Simulation summary

crystal; space group; functional; net magnetic moment [μB per atom]
Ti2N; Pnma; r2SCAN; 0.0